DFT results

1. orthorhombic Dy3Co6Sn5 intermetallic (No. 71): r2SCAN+rVV10 (remark: 4f moments left out) net spin moment 0.00 μB per atom